compound & case & method & remark & energy required for desorption of the etch product [eV] \\
\hline
clean a-Al$_{2}$O$_{3}$ & reaction Al(CH3COO)3* + 3 H* (on O) → Al vacancy holding 3 H + Al(CH3COO)3(g) at a top Al atom (originally bonded to 3 O), surface unit cell of 1.11 nm² & RPBE//r²SCAN+rVV10 & not checked against measurements; one patch of a glass that a learned potential made & 1.88 \\